Q: What does ωB97M-V//ωB97X-D3(BJ) give for gaseous YCl2(NCO) (name: dichloro(isocyanato)yttrium) (remark: not checked against measurements)?
A: The VIE is 10.92 eV, the adiabatic ionization energy (AIE) is 10.34 eV, the vertical electron affinity (VEA) is 1.33 eV, the EA_adiab is 1.49 eV and the first VDE of the corresponding monoanion is 1.69 eV.

Task: estimate the r²SCAN with a full core hole result for an O atom (neighbours Ga at 1.82 Å (which has 3 O), Zn at 1.94 Å (4 O), In at 2.07 Å (5 O); 2.84 Å from the defect) at an O vacancy (charge 0; the missing O was bonded to 2 In and 1 Ga; nearest metals In at 1.7 Å, Ga at 1.7 Å, In at 1.8 Å, Zn at 3.4 Å and In at 3.8 Å) in amorphous InGaZnO4 of low density (4.75 g/cm³) (1 eV broadening, energy scale calibrated to ZnO's measured peak) (remark: such values missed their lab check; a learned potential made the glass).
Answer: O K-edge XANES onset energy at σ = 0.25 Mb 531.44 eV, centroid energy of the O K-edge absorption spectrum between 528 and 548 eV 539.02 eV, energy of the 1st of 4 peaks in the oxygen K-edge X-ray absorption spectrum 535.6 eV, energy of the 2nd of 4 maxima in the oxygen K-edge X-ray absorption spectrum 537.1 eV, O K-edge XANES peak position (peak 3 of 4) 538.8 eV and O K-edge XANES peak energy (peak 4 of 4) 546.4 eV

Task: estimate the r²SCAN ΔSCF on r²SCAN+rVV10 geometries result for a C atom (in C4F4; bonded to F and 2 C, and to Mo of the surface) of reacted hexafluorobutadiene (split into C4F4 (on Mo) and 2 × F (on Mo)) on bare (110)-oriented molybdenum surface (θ = 0.89 nm⁻²) (remark: not checked against measurements; other products may be lower).
Answer: core-level C 1s binding-energy shift (relative to C bonded to 2 C and F in gaseous C4F6, after adding the adsorbate-free surface's work function) -3.30 eV, initial-state part of the C 1s shift (relative to C bonded to 2 C and F in gaseous C4F6, after adding the adsorbate-free surface's work function) 0.22 eV and final-state (screening) part of the C 1s shift (relative to C bonded to 2 C and F in gaseous C4F6, after adding the adsorbate-free surface's work function) -3.52 eV

Task: estimate the rev-vdW-DF2 result for the band of the skeletal bend at N bonded to two C and Hf (mixed with the torsion of CH3 bonded to C; skeletal bend at Hf bonded to Ge and three N; the 3rd highest in wavenumber of 3 such; one mode per cell) at the reacting site after the step Ge-H* + Hf(NEtMe)4 → Ge-Hf(NEtMe)3* + HNEtMe on hydrogen-terminated germanium (100)-(2×1) with one hydrogen atom at each end of every dimer (1.3 nm² per periodic cell) (remark: the product may have lower forms).
Answer: ν̃_harm 305 cm⁻¹

Q: What does LDA give for ZrO2:(Ga,Ta) in the polar Pca2₁ phase, on 6.25% and 6.25% of cation sites respectively (stress-free, single Zr28Ga2Ta2O64 special quasirandom structure, collective polarization reversal through the nonpolar tetragonal intermediate) (remark: not checked against measurements)?
A: The energy barrier for polarization reversal is 24.8 meV per formula unit, the relative energy of the reversed state (initial state = 0, dopants not redistributed) is 2.4 meV per formula unit and the switched charge density along c divided by two (P_s) is 52.4 μC/cm².

Task: estimate the PBEsol + a wind-force scattering model result for the jump of one host Si atom into a neighboring Si vacancy in ScSi in Cmcm (3.67 Å jump with fractional vector 0, 0, -1) (remark: the same calculation in r2SCAN missed its lab check; not relaxed in its magnetic state; its sign is often wrong in transition metals).
Answer: wind effective valence times resistivity, K, with the current parallel to the atomic jump (negative sign for a wind force along the electron flow) -197 μΩ cm

Q: What does ωB97M-V/C-PCM//B3LYP-D4 give for the aqueous oxidation of the Si-H bond of Si(SiH3)3-H (a cluster model of silicon) by peracetic acid with HF (3 additional explicit water molecules, 1 M preassociated etchant, single-step oxidation) (remark: this method missed its lab check; probably too high, as this functional overestimates saddles with a long O-O bond)?
A: The free energy barrier from the separated reactants at 25 °C for forming Si–O and H–O bonds and breaking Si–H and O–O bonds with transfer of 4 H is 147.6 kJ mol⁻¹.

Q: What does r²SCAN+rVV10//rev-vdW-DF2 give for the dissociation of BH2N(C(CH3)(NCH3))(CH3)* into BHN(C(CH3)(NCH3))(CH3)* and H* on Cu(111) (remark: not checked against measurements)?
A: The reaction energy at infinite separation of the adsorbed species is 0.39 eV.

Q: What does LAK on r²SCAN geometries give for an H atom (neighbours In at 1.80 Å (which has 4 O), In at 2.35 Å (4 O); nearest O at 2.66 and 2.70 Å) at an O vacancy holding one H (charge 0; as H on metal; the missing O was bonded to 3 In and 1 Ga; nearest metals In at 2.1 Å, In at 2.4 Å, Ga at 2.6 Å, In at 3.0 Å and In at 3.0 Å) in In-Ga-Zn oxide (amorphous, 4:1:1 metal atomic ratio) (remark: not checked against measurements; a learned potential made the glass; this form is never the stable one in HSE06)?
A: The ¹H isotropic hyperfine coupling constant is 50.7 MHz, the ¹H HFCC (smallest-magnitude principal component) is 47.9 MHz, the principal ¹H hyperfine coupling constant of intermediate magnitude is 48.9 MHz and the largest-magnitude eigenvalue of the ¹H hyperfine matrix is 55.3 MHz.

Task: estimate the HSE06-D3//r²SCAN+rVV10 result for SiMe3(OEt) adsorbed on hydroxylated anatase TiO2(001), with 4.7 terminal OH per nm² (molecularly adsorbed at 0.78 per nm²) (remark: not checked against measurements; the real surface's reconstruction is left out).
Answer: binding energy to the surface (negative if bound) -1.04 eV

Task: estimate the B2GP-PLYP-D3(BJ)//ωB97X-D3(BJ) result for the gas-phase ion-pair formation e⁻ + Si(OMe) → Si⁻ + OCH3⁺ (rearranged) + e⁻ (remark: not checked against measurements).
Answer: thermochemical reaction threshold ΔE(0 K) 10.46 eV

Task: estimate the RPBE//rev-vdW-DF2 result for *OH → *H + *O on Ir(111), O precoverage 5.8 atoms/nm² (slab cell with a surface area of 1.03 nm²) (remark: not checked against measurements).
Answer: reaction energy at infinite separation of the adsorbed species 0.36 eV

Task: estimate the PBE0-D3(BJ)/SMD//B3LYP-D4 with no outer waters result for the aqueous conversion of [Cu(C2HO4)(H2O)5]⁺ (octahedral, doublet, ligand bound by 1 carboxyl O, protonated at carboxyl O) to [Cu(C2HO4)(H2O)4]⁺ (square pyramidal, doublet, ligand bound by 1 carboxyl O, protonated at carboxyl O) (balanced by liquid water; ligand, in any protonation state: oxalate) (remark: not checked against measurements).
Answer: standard free energy change ΔG° at 25 °C -1.0 kJ mol⁻¹

In the lab, GaP (F-43m) shows a = 5.45 Å (300 K).
Task: estimate the RPBE result for gallium monophosphide in F-43m.
Answer: lattice parameter a 5.555 Å

As measured, Si (Fd-3m) has a defect level above the valence band of 0.32 eV (single crystal, for Zr, double donor, interstitial, DLTS).
Q: What does DD-r²SCAN give for interstitial Zr in diamond cubic Si in Fd-3m (in its lowest form at each charge) (remark: the spin is unsure)?
A: The charge-state transition level (+/2+) referenced to the VBM is 0.21 eV, the pressure coefficient of the (+2/+1) transition level relative to the valence band maximum is -13 meV/GPa and the rate of change with pressure of E_C − E_T for the (+2/+1) level is -4 meV/GPa.

Task: estimate the r²SCAN+rVV10 result for the reaction O(surface) + H2S(g) → S(surface) + H2O(g) on originally bare m-HfO2(-111) slab with 0.8 S atoms/nm² substituted on O sites (1.31 nm² slab cell) (remark: not checked against measurements).
Answer: average ΔE of reaction over the coverage range from zero to the present coverage -0.47 eV

Q: What does LDA on r²SCAN+rVV10 geometries give for a 180° domain wall on the (100) plane of Pca2_1 ZrO2 (tetragonal motif preserved, 0.5 u.c. polar-layer shift, strains ε_aa = 0% and ε_bb = +3% transverse to the polarization) (remark: not checked against measurements)?
A: The domain wall energy density is 365.6 mJ/m².

Q: What does HSE06 on r²SCAN geometries give for an O atom (neighbours Ga at 1.86 Å (which has 3 O), Ga at 1.88 Å (4 O), Zn at 1.95 Å (4 O); 3.01 Å from the defect) at an O vacancy (charge +1; the missing O was bonded to 1 Ga and 2 Zn; nearest metals Ga at 1.6 Å, Zn at 1.8 Å, Zn at 2.3 Å, Ga at 3.1 Å and Ga at 3.5 Å) in amorphous Ga-Zn-O with Ga:Zn = 1:1 (remark: not checked against measurements; a learned potential made the glass; this form is never the stable one in HSE06)?
A: The Fermi contact coupling A_iso of ¹⁷O is -35.3 MHz, the ¹⁷O hyperfine tensor eigenvalue closest to zero is -17.5 MHz, the oxygen-17 principal hyperfine parameter A of intermediate magnitude is -17.8 MHz and the principal ¹⁷O HFCC (largest in magnitude) is -70.5 MHz.

Task: estimate the detailed balance with unit sticking on r²SCAN+rVV10//rev-vdW-DF2 result for the SiCl3I/TiSi2(021) adsorption system (C49 phase, Si outermost layer, axes ordered a < c < b) (remark: the same calculation in rev-vdW-DF2 missed its lab check on binding energies).
Answer: common logarithm of the desorption rate coefficient k_des in s⁻¹ at 200 °C 12.7, common logarithm of the desorption rate coefficient k_des in s⁻¹ at 300 °C 13.3 and common logarithm of the desorption rate coefficient k_des in s⁻¹ at 400 °C 13.7

Q: What does r²SCAN+rVV10 give for one K atom on free-standing monolayer h-BN with a four-atom hole (one N and its three neighbours) whose 6 rim atoms are replaced by O (where it lands, in a periodic sheet of 68 atoms)?
A: The highest occupied level relative to vacuum on the atom side is -2.15 eV and the LUMO energy relative to the vacuum level on the atom's side is -1.73 eV.

Task: estimate the transition-state theory on optB88-vdW//r²SCAN+rVV10 result for tetrakis(ethylmethylamido)hafnium adsorbed on a full inhibitor layer of acetylacetone (enol) (bound by Hacac → C5H7O2* + ½ H2; 2.5 per nm²) on Ru (0001), bare (in-plane cell area 1.57 nm²) (remark: not checked against measurements; with estimated vibrations).
Answer: Arrhenius E_des for intact molecular desorption at 250 °C 1.31 eV, log10(k_des/s⁻¹) for molecular desorption at 150 °C 4.9, log10(k_des/s⁻¹) for molecular desorption at 250 °C 7.9 and log10(k_des/s⁻¹) for molecular desorption at 350 °C 9.9

Q: What does PBEsol at r²SCAN's lattice give for C on O's site next to C on O's site in α-quartz SiO2 in P3221 (charge -1, C1 symmetry, local vibrational mode: the 2nd highest of 2, shared by the defect's C and C, in a phonon gap) (remark: its lab check passed, but had no case like this)?
A: The ν_harm is 932 cm⁻¹.

Task: estimate the PBEsol ΔSCF on HSE06 geometries result for a Si atom (bonded to 4 O at 1.60 to 1.63 Å; 7.9 Å into the amorphous SiO2 from the interface) in a stack of SiO2 on Si(001) (model 4) (remark: atoms' shifts narrowly missed their lab check; one small model of the interface; the frozen core made Si's shifts 12% too large in test molecules; includes this model's interface dipole).
Answer: core-level shift (CLS) of Si 2p from its mean binding energy at interior sites of the silicon layer 3.85 eV, Si 2p BE shift due to initial-state effects, relative to the average BE inside the Si 1.38 eV and electronic relaxation contribution to the Si 2p BE shift from the average over interior atoms of the silicon layer 2.47 eV

Q: What does LAK give for Cu2Al3 in P-3m1 (r2SCAN-optimized geometry)?
A: The Sharvin conductance per unit area through the (0001) plane is 0.540 ×10¹⁵ S/m², the Sharvin conductance per unit area through the (10-10) plane is 0.560 ×10¹⁵ S/m², the Sharvin conductance per unit area through the (11-20) plane is 0.550 ×10¹⁵ S/m² and the Sharvin conductance per unit area through the (10-11) plane is 0.553 ×10¹⁵ S/m².

Task: estimate the HSE06-D3//r²SCAN+rVV10 result for HNEtMe adsorbed on hydroxylated α-Al2O3(0001), with 15.3 bridging OH per nm² (molecularly adsorbed at 0.73 per nm²) (remark: not checked against measurements).
Answer: binding energy to the surface (negative if bound) -0.72 eV

Task: estimate the RPBE result for the Si_N defect in δ-titanium(III) nitride (remark: not checked against measurements).
Answer: triply degenerate eigenvalue of the elastic dipole tensor (> 0 for dilatation of the crystal) 21.3 eV

Q: What does RPBE//rev-vdW-DF2 give for the reaction CH2CHNH2* → CHCHNH2* + H* on Al/Ni-terminated NiAl(110)?
A: The E_TS − E_IS, with the adsorbed reactant as initial state is 0.90 eV and the E_a,app (from the gas-phase reactant) is 0.95 eV.

Task: estimate the HSE06 on r²SCAN+rVV10 geometries result for monoclinic (P21/c) ZrO2 with Ga on 6.25% of the cation sites and compensating vacancies on 1.56% of the O sites (clamped to the polar phase's (001) plane at -3% biaxial strain, in its own lowest orientation, one quasi-random Zr30Ga2O63 cell) (remark: not checked against measurements).
Answer: calculated energy band gap (counting any defect levels) 5.1 eV

Q: What does ωB97M-V//ωB97X-D3(BJ) give for gaseous SiH2Br (name: bromosilyl radical)?
A: The positive-ion energy change on relaxing from the neutral's geometry is -0.94 eV and the energy change on structural relaxation of the anion after vertical electron attachment is -0.72 eV.

Q: What does r²SCAN+rVV10 give for HfO2:Si (6.25 cat%) in the monoclinic P21/c phase (in-plane cell vectors of the polar phase's (001) plane scaled by +3% biaxial strain, own orientation of lowest energy, one special quasi-random Hf30Si2O64 cell)?
A: The volume per cation site is 34.77 Å³ and the (σ_xx + σ_yy)/2 with z along the plane normal, tensile positive is 5.4 GPa.

Task: estimate the rev-vdW-DF2//r²SCAN+rVV10 result for the reaction MoF6 → MoF5* + F* on bare Pt(111) (1.07 nm² cell) (remark: r2SCAN+rVV10 missed its lab check on barriers; a higher saddle may lie on the way; its electronic state is in doubt).
Answer: transition-state energy relative to the separated reactants 0.68 eV

Task: estimate the CCSD(T)//ωB97X-D3(BJ) result for the gas-phase DEA channel IrF2(NH2) + e⁻ → IrF2⁻ + NH2 (remark: not checked against measurements).
Answer: thermochemical reaction threshold ΔE(0 K) -0.08 eV